Simulation summary

NbVB in P3m1 by PET-OMAD-S (machine-learned potential) → atomic volume 12.8 Å³ per atom